When Ca2RuSbO6 in P2_1/c, no. 14 is calculated with r²SCAN, the vibrational free energy (50 K) is 64 meV/atom, the vibrational free energy (100 K) is 63 meV/atom, the vibrational free energy (200 K) is 55 meV/atom, the vibrational free energy (298 K) is 39 meV/atom, the vibrational free energy (600 K) is -46 meV/atom and the vibrational free energy (1000 K) is -214 meV/atom.
When potassium manganese fluoride (KMnF4) in P2_1/c, no. 14 is calculated with r2SCAN+U, the vibrational free energy (50 K) is 48 meV/atom, the vibrational free energy (100 K) is 45 meV/atom, the vibrational free energy (200 K) is 31 meV/atom, the vibrational free energy (298 K) is 7 meV/atom, the vibrational free energy (600 K) is -104 meV/atom and the vibrational free energy (1000 K) is -308 meV/atom.
When C8H4MnO4 in P2/c is calculated with r2SCAN+rVV10, the vibrational free energy (50 K) is 174 meV/atom, the vibrational free energy (100 K) is 173 meV/atom, the vibrational free energy (200 K) is 167 meV/atom, the vibrational free energy (298 K) is 158 meV/atom, the vibrational free energy (600 K) is 106 meV/atom and the vibrational free energy (1000 K) is -3 meV/atom.
When Ni2VAl in Fm-3m is calculated with r²SCAN, the vibrational free energy (50 K) is 36 meV/atom, the vibrational free energy (100 K) is 33 meV/atom, the vibrational free energy (200 K) is 16 meV/atom, the vibrational free energy (298 K) is -12 meV/atom, the vibrational free energy (600 K) is -138 meV/atom and the vibrational free energy (1000 K) is -363 meV/atom.
We ran r2SCAN+rVV10 on Cu2As2Se5 in C2/m, no. 12 and found that its vibrational free energy (50 K) is 24 meV/atom, its vibrational free energy (100 K) is 17 meV/atom, its vibrational free energy (200 K) is -8 meV/atom, its vibrational free energy (298 K) is -46 meV/atom, its vibrational free energy (600 K) is -203 meV/atom and its vibrational free energy (1000 K) is -471 meV/atom.
We ran r2SCAN+U on SrCaMnGaO5 in C2 and found that its vibrational free energy (50 K) is 60 meV/atom, its vibrational free energy (100 K) is 59 meV/atom, its vibrational free energy (200 K) is 49 meV/atom, its vibrational free energy (298 K) is 31 meV/atom, its vibrational free energy (600 K) is -61 meV/atom and its vibrational free energy (1000 K) is -239 meV/atom.
When strontium zinc tungsten nitride (SrZn2WN4) in I-42m, no. 121 is calculated with r²SCAN, the vibrational free energy (50 K) is 62 meV/atom, the vibrational free energy (100 K) is 60 meV/atom, the vibrational free energy (200 K) is 48 meV/atom, the vibrational free energy (298 K) is 28 meV/atom, the vibrational free energy (600 K) is -69 meV/atom and the vibrational free energy (1000 K) is -254 meV/atom.
We ran r²SCAN on ZrGe2O6 in C2/c, no. 15 and found that its vibrational free energy (50 K) is 75 meV/atom, its vibrational free energy (100 K) is 74 meV/atom, its vibrational free energy (200 K) is 64 meV/atom, its vibrational free energy (298 K) is 48 meV/atom, its vibrational free energy (600 K) is -36 meV/atom and its vibrational free energy (1000 K) is -201 meV/atom.
We ran r²SCAN on Tb3Si2S8I in C2/c and found that its vibrational free energy (50 K) is 42 meV/atom, its vibrational free energy (100 K) is 38 meV/atom, its vibrational free energy (200 K) is 20 meV/atom, its vibrational free energy (298 K) is -7 meV/atom, its vibrational free energy (600 K) is -131 meV/atom and its vibrational free energy (1000 K) is -353 meV/atom.
When TiMnNiAl in F-43m is calculated with r²SCAN, the vibrational free energy (50 K) is 48 meV/atom, the vibrational free energy (100 K) is 47 meV/atom, the vibrational free energy (200 K) is 38 meV/atom, the vibrational free energy (298 K) is 19 meV/atom, the vibrational free energy (600 K) is -78 meV/atom and the vibrational free energy (1000 K) is -264 meV/atom.
We ran r²SCAN on strontium zinc arsenide (SrZn2As2) in P-3m1, no. 164 and found that its vibrational free energy (50 K) is 25 meV/atom, its vibrational free energy (100 K) is 20 meV/atom, its vibrational free energy (200 K) is -2 meV/atom, its vibrational free energy (298 K) is -36 meV/atom, its vibrational free energy (600 K) is -183 meV/atom and its vibrational free energy (1000 K) is -437 meV/atom.
We ran r²SCAN on Ag6CrSiO8 in I4_1/amd, no. 141 and found that its vibrational free energy (50 K) is 58 meV/atom, its vibrational free energy (100 K) is 54 meV/atom, its vibrational free energy (200 K) is 37 meV/atom, its vibrational free energy (298 K) is 12 meV/atom, its vibrational free energy (600 K) is -102 meV/atom and its vibrational free energy (1000 K) is -310 meV/atom.